Calculated properties

r2SCAN+D3(BJ) predicts that BNH5Br (Cmc21) has a volume of 11 Å³ per atom.